Within r2SCAN+rVV10, Rb2Pt3PuS6 (Fmmm) is found to have a formation energy per atom of -1.14 eV atom⁻¹.
Within DFT-r2SCAN, monoclinic LiRaBS<sub>3</sub> (P2<sub>1</sub>/c, no. 14) is found to have a formation energy per atom of -1.47 eV atom⁻¹.
Within DFT-r2SCAN, orthorhombic Ba<sub>8</sub>MgIn<sub>2</sub> (Immm, no. 71) is found to have a formation energy per atom of -0.22 eV atom⁻¹.
MnBrF (P21/m) was studied in r2SCAN+U+rVV10, where its formation energy per atom equals -2.05 eV atom⁻¹.
Within r2SCAN+rVV10, orthorhombic ordered Hf<sub>0.75</sub>Zr<sub>0.25</sub>Bi (Pmmn, no. 59) is found to have a formation energy per atom of -0.29 eV atom⁻¹.
tetragonal Sc<sub>5</sub>RhPt<sub>4</sub> (P4/mmm, no. 123) was studied in DFT-r2SCAN, where its formation energy per atom equals -1.25 eV atom⁻¹.
orthorhombic BaMg<sub>4</sub>Ga (Pmma, no. 51) was studied in DFT-r2SCAN, where its formation energy per atom equals -0.17 eV atom⁻¹.
Within DFT-r2SCAN, tetragonal BaIrPdIn<sub>2</sub> (P4/nmm, no. 129) is found to have a formation energy per atom of -0.51 eV atom⁻¹.
Within r2SCAN+rVV10, orthorhombic Ce<sub>2</sub>NSCl<sub>2</sub> (Pmc2<sub>1</sub>, no. 26) is found to have a formation energy per atom of -2.28 eV atom⁻¹.
Sr3OsN3 (P63/m) was studied in DFT-r2SCAN, where its formation energy per atom equals -0.74 eV atom⁻¹.
monoclinic Na<sub>2</sub>USnCl<sub>8</sub> (P2/m, no. 10) was studied in r2SCAN+U, where its formation energy per atom equals -1.82 eV atom⁻¹.
Within DFT-r2SCAN, Ca11Mg9Zn4 (Cmmm) is found to have a formation energy per atom of -0.12 eV atom⁻¹.
Within r2SCAN+rVV10, Cs3Sb2Br3Cl6 (P-3m1) is found to have a formation energy per atom of -1.58 eV atom⁻¹.
Within DFT-r2SCAN, orthorhombic Sc<sub>2</sub>Ir<sub>2</sub>Al (Immm, no. 71) is found to have a formation energy per atom of -1.03 eV atom⁻¹.
tetragonal Li<sub>2</sub>HgGeSe<sub>4</sub> (I-42m, no. 121) was studied in r2SCAN+rVV10, where its formation energy per atom equals -0.74 eV atom⁻¹.
Within r2SCAN+rVV10, Ag3TeS4 (Pmn21) is found to have a formation energy per atom of 0.04 eV atom⁻¹.